DFT results

Crystal; Symmetry; Functional; Remark; net magnetization [Bohr magnetons per atom]
Cl12Ge3Sc2; P31m, no. 157; r²SCAN+rVV10; -; 0.00
Nb2S3; P-31m, no. 162; r2SCAN meta-GGA; -; 0.00
FeNi6Pt2; C2/m, no. 12; r2SCAN meta-GGA; -; 0.93
KNa11Rh6F36; P1; r2SCAN meta-GGA; the magnetic order is undecided; 0.04
HfNiPd2; P63/mmc, no. 194; r2SCAN meta-GGA; -; 0.00
SbSc2Se; Pmmn, no. 59; r2SCAN meta-GGA; -; 0.00
bcc Au; -; r2SCAN meta-GGA; -; 0.00
F2Mg; I41/amd, no. 141; r²SCAN+rVV10; -; 0.00
Cs2InGaTeS3; C2/c; r²SCAN+rVV10; -; 0.00
AlGaSe3; C2/m, no. 12; rev-vdW-DF2; -; 0.00
Bi8K5W44Zr8; P4/mmm, no. 123; r²SCAN+rVV10; the magnetic order is undecided; 0.01
C3Sn2Ta4; P-3m1, no. 164; r2SCAN meta-GGA; -; 0.00
Ag3F8Ta; C2/c, no. 15; r²SCAN+rVV10; -; 0.00
C3MgN2Ti4; R-3m, no. 166; r2SCAN meta-GGA; -; 0.00
NiPtW; Pnma, no. 62; r2SCAN meta-GGA; -; 0.00
MgZn10Al18HfO40; C2/m; r2SCAN meta-GGA; -; 0.00
Ca10F2O24P5V; Pm, no. 6; r2SCAN meta-GGA; -; 0.00
Gd2YO3ClF2; P4/nmm; r²SCAN+rVV10; -; 0.00
F5KMg2S2Sr2; I4/mmm, no. 139; r²SCAN+rVV10; -; 0.00
ordered In0.5Ga0.5Ta2Te2; P2/m, no. 10; r2SCAN meta-GGA; -; 0.00
BaO2; Pa-3, no. 205; r²SCAN+rVV10; -; 0.00
Nd6O7Se2; P-3m1; r2SCAN meta-GGA; 4f moments left out; 0.00
Ni12Si; Im-3, no. 204; r2SCAN meta-GGA; -; 0.57
Se3Ta; P21/m, no. 11; r²SCAN+D4; -; 0.00
FeO8TaTi2; Pmma, no. 51; r²SCAN+U; -; 0.00
Al2Cu3O12W2; Pn-3, no. 201; r²SCAN+U; -; 0.00
Cd2F9H6N3Zn4; P21, no. 4; HSE06 hybrid DFT; -; 0.00
MoAs2Se; P-1; HSE06+D3; -; 0.00
Mg5Pd6Si; Cmmm; r2SCAN meta-GGA; -; 0.00
Ba8O(O2)7; C2/m; r2SCAN meta-GGA; -; 0.00
C6Hf5Nb; P-3m1, no. 164; r2SCAN meta-GGA; -; 0.00
AlC3Ta4; P63/mmc, no. 194; r2SCAN meta-GGA; -; 0.00